First-principles data

crystal & space group & case & theory & remark & result \\
\hline
orthorhombic La2YPt4Ga3 & C222 & neutral platinum vacancy defect (Vac_{Pt}) (site 3 of 3), vs. pure elements, 30 atoms/cell & r2SCAN & doubtful: it includes the strain energy of another functional's geometry & formation enthalpy 2.56 eV \\
hexagonal RuAl6Si2 & P-62m & - & PBEsol & - & bulk modulus 107 GPa \\
Ni4AuS8 & F-43m & neutral Ni-on-S antisite (4-fold site), 26-atom cell & PBEsol & - & density of states within about 0.4 eV of the Fermi energy 0.530 states/eV per atom \\
Hf2NiAg3 & P4mm & (110) surface, 7.2 Å film & PBEsol & - & work function 4.40 eV \\
orthorhombic Cd3HgSe4 & Pmc2_1 & (010) surface, film 14.9 angstroms in thickness & PET-OMAD-S (machine-learned potential) & - & surface energy γ 0.24 J/m2 \\
tetragonal HfZrSn & P4/nmm & (100) surface, film 8.2 angstroms in thickness & PBEsol & - & surface energy γ 1.91 J/m2 \\
La3AgO6 & P2/m & (110) surface, 9.5 Å film & PBEsol & - & surface energy γ 0.70 J/m2 \\
L12 VCo3 & - & platinum on the vanadium site (Pt_{V}), substituted fraction x = 1/8 & rev-vdW-DF2 & doubtful: it includes the strain energy of another functional's geometry & energy of substitution 1.96 eV \\